DFT results

When the (010) surface of LiInSe2 (Pna21) (4.3 Å film) is calculated with r2SCAN+rVV10, the E_vac − E_CBM is 3.73 eV. When the (0001) surface of beta-Ge3N4 (P63/m) (4.6 Å film) is calculated with DFT (PBEsol), the E_vac − E_CBM is 5.75 eV. When β-GaN(110) (9.5-Å-thick slab) is calculated with PW91, the E_vac − E_CBM is 4.21 eV. Measurements on GaN (P63mc) find an electron affinity of 4.1 eV (n-type). When tetragonal Al1 Ga4 P5(100) (I-4, #82) (8.7-Å-thick slab) is calculated with DFT (PBE), the E_vac − E_CBM is 3.42 eV. When rhombohedral Cd1 Sn1 Te2(11-20) (R-3m, #166) (8.9-Å-thick slab) is calculated with DFT (LDA), the E_vac − E_CBM is 4.53 eV. We ran BLYP on the (11-20) surface of BaAl2P2 (P63/mmc) (6.0 Å film) and found that its E_vac − E_CBM is 2.32 eV. We ran DFT (PBE) on the (100) surface of Al2BN3 (Cmc21) (4.5 Å film) and found that its E_vac − E_CBM is 2.78 eV. We ran HSE06@PBE on tetragonal O4 Si1 Sn1(100) (I-4, #82) (7.9-Å-thick slab) and found that its E_vac − E_CBM is 4.92 eV. We ran DFT (PBEsol) on orthorhombic Cd1 Hg1 Te3 Zn1(100) (Imm2, #44) (6.7-Å-thick slab) and found that its E_vac − E_CBM is 3.86 eV. When rhombohedral perovskite BiAlO3(11-20) (8.1-Å-thick slab) is calculated with PBE+D3(BJ), the E_vac − E_CBM is 2.43 eV. When tetragonal Ge1 O4 Ti1(100) (P-42_1m, #113) (9.1-Å-thick slab) is calculated with rSCAN, the E_vac − E_CBM is 5.85 eV. When rhombohedral Al1 As1 In1 Sb1(11-20) (R3m, #160) (6.5-Å-thick slab) is calculated with DFT (PBE), the E_vac − E_CBM is 4.69 eV. We ran PBE0@PBE on alpha-PbO2-type GeO2(001) (4.8-Å-thick slab) and found that its E_vac − E_CBM is 4.01 eV. We ran DFT (PBEsol) on monoclinic Al3 Ga2 Sb5(100) (C2, #5) (19.4-Å-thick slab) and found that its E_vac − E_CBM is 4.09 eV. We ran DFT (r2SCAN) on hexagonal Ag1 As1 Ba1(11-20) (P6_3/mmc, #194) (6.8-Å-thick slab) and found that its E_vac − E_CBM is 3.48 eV. When trigonal Ga2 N1 P1(11-20) (P3m1, #156) (7.0-Å-thick slab) is calculated with DFT (PBE), the E_vac − E_CBM is 4.16 eV. When monoclinic In1 S2 Se2 Ta1(001) (P2_1/c, #14) (9.5-Å-thick slab) is calculated with DFT (PBE), the E_vac − E_CBM is 4.61 eV. When tetragonal Bi1 Ca1 F1 Zn1(100) (P4/nmm, #129) (8.4-Å-thick slab) is calculated with DFT (PBEsol), the E_vac − E_CBM is 2.62 eV. We ran DFT (r2SCAN) on orthorhombic Hf1 S4 Sn1(110) (Imma, #74) (7.8-Å-thick slab) and found that its E_vac − E_CBM is 5.23 eV. When trigonal Bi1 La1 S3(11-20) (P3m1, #156) (9.2-Å-thick slab) is calculated with DFT (PBE), the E_vac − E_CBM is 3.24 eV. When the (111) surface of Na2Te (Fm-3m) (8.4 Å film) is calculated with DFT (PBEsol), the E_vac − E_CBM is 2.00 eV. When orthorhombic Mg1 O3 Zn2(010) (Imm2, #44) (19.4-Å-thick slab) is calculated with DFT (PBE), the E_vac − E_CBM is 4.58 eV. We ran DFT (PBEsol) on monoclinic Ga1 In3 N4(010) (Cm, #8) (8.6-Å-thick slab) and found that its E_vac − E_CBM is 4.90 eV. We ran rSCAN on tetragonal H1 Li4 N1(001) (I4_1/a, #88) (12.3-Å-thick slab) and found that its E_vac − E_CBM is 1.37 eV. We ran DFT (r2SCAN) on a (010) film of K2Au2GeSe4 (about 10 Å thick (on the ordered crystal's own axes), with Te for the outermost Se) and found that its E_vac − E_CBM is 3.70 eV. When tetragonal Na3 P1 Se4(001) (P-42_1c, #114) (11.2-Å-thick slab) is calculated with DFT (PBEsol), the E_vac − E_CBM is 4.02 eV. We ran DFT (LDA) on monoclinic Hg1 P4(010) (P2_1/c, #14) (10.4-Å-thick slab) and found that its E_vac − E_CBM is 4.69 eV. We ran DFT (LDA) on the (11-20) surface of YCoO3 (R-3c) (10.6 Å film) and found that its E_vac − E_CBM is 5.33 eV. When monoclinic Hf1 O4 Ti1(010) (P2_1/m, #11) (7.3-Å-thick slab) is calculated with HSEsol (remark: doubtful: the cells may differ in a second way, such as a distortion that only some of them made, so their differences needn't come from the stated change), the E_vac − E_CBM is 3.53 eV. When tetragonal Ge1 O4 Si1(100) (P-42_1m, #113) (6.5-Å-thick slab) is calculated with DFT (PBE), the E_vac − E_CBM is 5.59 eV. When monoclinic Ba1 O3 Se1(010) (P2_1/m, #11) (5.6-Å-thick slab) is calculated with DFT (PBEsol), the E_vac − E_CBM is 1.84 eV. When rhombohedral Al2 As5 In3(11-20) (R3m, #160) (6.3-Å-thick slab) is calculated with HSE03, the E_vac − E_CBM is 4.54 eV.